Simulation summary

When an aluminum-vacancy complex (AlC–VC) in cubic C (Fd3̄m) (charge -1, spin 1, about D3d symmetry, nucleus: C with 4 C at 1.54 to 1.55 Å, 2.46 Å from the atom with the most spin, mean of 6 alike) is calculated with HSE06, the carbon-13 contact hyperfine coupling is 5.02 MHz, the axial component b of the carbon-13 hyperfine tensor (A∥ = a + 2b) is 1.09 MHz, the Voronoi atomic spin population ρ is 0.015 electrons, the l = 0 projected spin population in the atom's PAW sphere is 0.002 electrons and the spin-up minus spin-down p occupation in the atom's PAW sphere is 0.010 electrons.
We ran r2SCAN+rVV10 on a 3-atom Nb cluster on monolayer MoSe2 (unreacted with the surface) (remark: this method missed its lab check; the heaped form may be barely stable, or a saddle) and found that its energy change on going from the flat-lying to the heaped or upright form is 1.42 eV.
When the reaction Ti(CH3)2Cp2(g) + 6 Al(CH3)2Cl(g) + 13/2 H2(g) → Al3Ti(s) + 3 Al(CH3)Cl2(g) + 2 CpH(g) + 11 CH4(g) is calculated with ωB97M(2) with measured sublimation enthalpies and rev-vdW-DF2's formation energy of the solid (remark: the same calculation in ωB97M-V missed its lab check), the change in enthalpy on reaction, ΔH, at 298 K is -5.62 eV.
We ran r2SCAN molecular dynamics on one impact of a neutral 50 eV Ar atom on fluorinated monoclinic HfO₂(1̄11) surface with 18.3 F atoms per nm² (incident at 75° from the normal, on a line that passes 1.62 Å from F 0.6 Å above the top and 1.93 Å from F 1.8 Å above the top, slab at 0 K) (remark: one trajectory, not a mean) and found that its residual kinetic energy of the retained atoms when the run ends at 241 fs is 4.98 eV, its ΔPE at the last time step (241 fs) is 5.90 eV and its cumulative energy removed by heat-bath damping at the end of the run (t = 241 fs) is 2.32 eV.
We ran TASK on r2SCAN geometries on AlP (F-43m) at a substitutional Si doping level of 7.6×10²⁰ cm⁻³ (Al-site dopant fraction x = 3.12%) (neutral dopants on a regular lattice, r2SCAN cell of the dopant-free crystal, SOC off) (remark: the same calculation in HSE06 missed its lab check) and found that its Fermi level relative to the valence band maximum is 2.767 eV, its optical m* for n-type carriers is 0.426 m_e and its bare plasma energy is 1.57 eV.
We ran r2SCAN on an O atom (bonded to 2 Ga and 1 Zn; 3.63 Å from the defect) at interstitial H (charge +1; as a hydroxyl; nearest metals Ga at 2.3 Å, Zn at 2.4 Å, Zn at 2.8 Å, Ga at 3.0 Å and Ga at 3.3 Å) in gallium zinc oxide (amorphous, 5 Ga per 1 Zn) (remark: such values missed their lab check; a learned potential made the glass) and found that its ¹⁷O C_Q is 5.19 MHz and its quadrupole asymmetry parameter η is 0.72.
When an O atom (bonded to 2 In and 1 Zn; 2.57 Å from the defect) at an O vacancy with one H 2.2 Å away (charge -1; as H on metal; the missing O was bonded to 1 Ga and 2 Zn; the metals nearest to the vacant site are In at 1.6 Å, In at 1.8 Å, Ga at 2.5 Å, Zn at 2.6 Å and Zn at 3.2 Å) in a-In–Ga–Zn–O with cation ratio In:Ga:Zn = 2:1:3 is calculated with r2SCAN (remark: such values missed their lab check; a learned potential made the glass; the structure isn't a minimum in HSE06; metals trap two of the electrons, and in HSE06 such forms are almost never as stable as charge +1; includes a lasting rearrangement of the glass), the ¹⁷O C_Q is 5.82 MHz and the quadrupole asymmetry parameter η is 0.41.
We ran PBEsol ΔSCF on HSE06 geometries on a Si atom (bonded to 3 Si at 2.33 to 2.38 Å; 2.3 Å from the defect's centre; 2.6 Å into the Si from the interface) at interstitial H (charge -1; 1.0 Å into the Si from the interface) in a stack of Si₃N₄-covered Si(001) (remark: atoms' shifts narrowly missed their lab check; one small model of the interface; the frozen core made Si's shifts 12% too large in test molecules) and found that its ΔEB(Si 2p) relative to the same atom in the defect-free system is -0.74 eV, its Si 2p chemical shift due to initial-state effects, relative to the same atom in the defect-free system is -0.61 eV and its final-state component of the Si 2p CLS vs. the same atom in the defect-free cell is -0.13 eV.
We ran RPBE//rev-vdW-DF2 on the reaction Co(EtCp)2* → Co(cyclo[C(CHCH3)CHCHCHCH])(EtCp)* + H* on Si-terminated CoSi2(111) precovered with 8.1 H per nm² (1.49 nm² of surface per periodic cell) (remark: the layer has a lower arrangement that the search missed; any barrier to entering the layer is left out) and found that its transition-state level on the energy profile, with the gas-phase reactant as zero is 1.34 eV.
When the reaction Rh(cod)(Cp)* → Rh(Cp)* + cod* on Rh(111) precovered with 7.6 O per nm² (1.57 nm² cell, cod: 1,5-cyclooctadiene) is calculated with r2SCAN+rVV10//rev-vdW-DF2 (remark: the same calculation in rev-vdW-DF2 missed its lab check on clean surfaces' barriers; the layer has a lower arrangement that the search missed; the saddle has no imaginary mode on a rigid slab; the energy of spin polarization is rev-vdW-DF2's; the search may have missed a lower arrangement of the layer; DFT didn't follow the whole path; the slab's lower magnetic state isn't used; the clean surface's value is doubtful), the change in transition-state energy from the clean surface, with both energies relative to the gas is 0.42 eV.
When the etch step (*N)2(*NH)Sn(NH2) + HCl(g) → (*N)2(*NH)SnCl + NH3(g) (HCl replacing NH2; Sn in place of the reacting Si atom) on β-Si3N4(0001) with 6.0 NH2 and 6.0 NH per nm² (1.50 nm² cell) is calculated with transition-state theory on r2SCAN+rVV10 (remark: this method missed its lab check on barriers; a higher saddle may lie on the way; the saddle covers only a later part of the step), the log₁₀[k(25 °C)/s⁻¹] for crossing the barrier from the path's starting point is 9.3, the log₁₀[k(250 °C)/s⁻¹] for crossing the barrier from the path's starting point is 11.0 and the log₁₀[k(600 °C)/s⁻¹] for crossing the barrier from the path's starting point is 11.9.
When an ordered monolayer of the alkyne C6H10 (R-C≡CH → RCC* + ½ H2, R = butyl) on clean aluminum (111) surface (molecules packed at 4.84 per nm², 1 to a cell) is calculated with optB88-vdW on rev-vdW-DF2 geometries (remark: not checked against measurements; noisy by about 0.05 eV), the surface work function prior to functionalisation is 4.26 eV.